DFT results

* TlI7 [P-1]: r2SCAN+rVV10 magnetic moment 0.00 μB/atom
* HfTi2C [Cmmm]: r²SCAN bulk modulus 140 GPa
* Sc6SbSe5 [C2/m]: r²SCAN magnetic moment 0.00 μB/atom
* Sr2Ir2O7 [Fd-3m], (111) surface plane: r²SCAN (remark: on the second side of (111), nearest to O) barrier to splitting adsorbed CH4 in r2SCAN 0.06 eV, transition-state energy for splitting CH4 in r2SCAN -0.20 eV